{"formula": "UHg2(10-10) surface", "sg": "P6/mmm, #191", "case": "8.8 Å slab", "xc": "MS-B86bl", "workfunction [eV]": 4.27}
{"formula": "NbPtSi", "sg": "Pnma", "case": "(010) surface, 9.5 Å film", "xc": "r²SCAN+SOC", "workfunction [eV]": 4.65}
{"formula": "Y2ZnIn", "case": "(110)-oriented film, about 8 Å thick, with cadmium in place of the outermost indium", "xc": "DFT (PBEsol)", "workfunction [eV]": 3.71}
{"formula": "La3RhPt2In3(10-10) surface", "sg": "P-62m, #189", "case": "13.3 Å slab", "xc": "DFT (r2SCAN)", "workfunction [eV]": 3.00}
{"formula": "Pd2Cu3Ga8(010) surface", "sg": "Cmmm, #65", "case": "12.3 Å slab", "xc": "DFT (r2SCAN)", "remark": "doubtful", "workfunction [eV]": 4.44}
{"formula": "Zr6C2N(100) surface", "sg": "P42/mnm, #136", "case": "10.8 Å slab", "xc": "HISS", "workfunction [eV]": 2.97}
{"formula": "SbP5(001) surface", "sg": "P21/m, #11", "case": "16.3 Å slab", "xc": "rVV10", "workfunction [eV]": 4.85}
{"formula": "ZrPd2Cu(100) surface", "sg": "I4/mmm, #139", "case": "3.9 Å slab", "xc": "BEEF-vdW", "workfunction [eV]": 4.37}
{"formula": "CaRuSn", "case": "(100)-oriented film, thickness t ≈ 9 Å (ordered-cell indices), Cd substitution at the outermost Ca sites", "xc": "DFT (LDA)", "remark": "doubtful: a label or description may not fit the structure that was computed", "workfunction [eV]": 4.59}
{"formula": "WRh2Cu", "sg": "I4/mmm", "case": "(100) surface, 3.9 Å film", "xc": "DFT (r2SCAN)", "workfunction [eV]": 5.00}
{"formula": "NbCo3", "case": "(0001)-oriented film, about 14 Å thick, with rhodium in place of the outermost cobalt", "xc": "DFT (r2SCAN)", "workfunction [eV]": 5.22}
{"formula": "TaPdZn2", "sg": "P4/mmm", "case": "(110) surface, 6.1 Å film", "xc": "DFT (r2SCAN)", "remark": "doubtful: the k-mesh, or the interpolation on it, may be too coarse", "workfunction [eV]": 4.46}
{"formula": "AgCu3", "sg": "P4/mmm", "case": "(110) surface, 9.5 Å film", "xc": "HSE12", "workfunction [eV]": 4.14}
{"formula": "BaSi2", "sg": "P4332", "case": "(001) surface, 11.7 Å film", "xc": "DFT (PBEsol)", "workfunction [eV]": 3.29}
{"formula": "MgFe2(10-10) surface", "sg": "P63/mmc, #194", "case": "4.1 Å slab", "xc": "DFT (PBEsol)", "workfunction [eV]": 3.85}
{"formula": "ordered MgIn0.8Al0.2(110) surface", "sg": "P4/mmm, #123", "case": "6.8 Å slab", "xc": "DFT (LDA)", "workfunction [eV]": 4.09}
{"formula": "Hf2ZrNi(110) surface", "sg": "P4/mmm, #123", "case": "11.2 Å slab", "xc": "DFT (LDA)", "workfunction [eV]": 4.02}
{"formula": "Cr5Mn", "case": "(100)-oriented film, film thickness ~13 Å, {100}-oriented with respect to the parent cubic axes", "xc": "DFT (PBEsol)", "remark": "doubtful", "workfunction [eV]": 3.88}
{"formula": "LaCu2SnSb", "case": "(110)-oriented film, film thickness ca. 9 Å, Miller indices {100} in the underlying tetragonal lattice, Au substitution at the outermost Cu positions", "xc": "DFT (PBEsol)", "workfunction [eV]": 4.00}
{"formula": "BaAuGe2(001) surface", "sg": "Cmcm, #63", "case": "4.5 Å slab", "xc": "DFT (PBEsol)", "workfunction [eV]": 3.22}
{"formula": "Zr2ZnAl", "case": "(100)-oriented film, film thickness ca. 11 Å, Miller indices {110} in the underlying tetragonal lattice, Tl substitution at the outermost Al positions", "xc": "HSE12s", "workfunction [eV]": 3.98}
{"formula": "CaNiSi2", "case": "(11-20)-oriented film, with a thickness of about 8 Å, orientation given in the ordered crystal's own axes", "xc": "DFT (PBEsol)", "workfunction [eV]": 4.01}
{"formula": "Zr2MnRh", "case": "(110)-oriented film, about 11 Å thick, with nickel in place of the outermost manganese", "xc": "optB88-vdW", "workfunction [eV]": 3.58}
{"formula": "LaCoPdSb2", "sg": "P4/nmm", "case": "(110) surface, 4.5 Å film", "xc": "hybrid DFT (HSE06)", "workfunction [eV]": 3.85}
{"formula": "Sc2Co2Si(100) surface", "sg": "Immm, #71", "case": "3.8 Å slab", "xc": "DFT (PBEsol)", "workfunction [eV]": 3.76}
{"formula": "eta-AuSn4(001) surface", "sg": "Ccce, #68", "case": "13.0 Å slab", "xc": "DFT (r2SCAN)", "workfunction [eV]": 4.26}
{"formula": "MgAu2ZnAl(11-20) surface", "sg": "P3m1, #156", "case": "6.7 Å slab", "xc": "DFT (LDA)", "workfunction [eV]": 4.26}
{"formula": "HfNAt", "case": "O substituting for N in a sheet, 1 in 8", "xc": "DFT (r2SCAN)", "remark": "doubtful", "workfunction [eV]": 3.16}
{"formula": "CaPt2AlGe(100) surface", "sg": "P4/nmm, #129", "case": "4.1 Å slab", "xc": "hybrid DFT (HSE06)", "remark": "doubtful", "workfunction [eV]": 3.62}
{"formula": "VMo(110) surface", "sg": "Pm-3m, #221", "case": "12.9 Å slab", "xc": "DFT (LDA)", "workfunction [eV]": 4.55}
{"formula": "Mg2YPd4Al(11-20) surface", "sg": "R-3m, #166", "case": "6.8 Å slab", "xc": "DFT (PBEsol)", "workfunction [eV]": 3.94}
{"formula": "ordered Ba0.5Ca0.5Ni2Ge(11-20) surface", "sg": "P-6m2, #187", "case": "4.1 Å slab", "xc": "DFT (r2SCAN)", "workfunction [eV]": 3.29}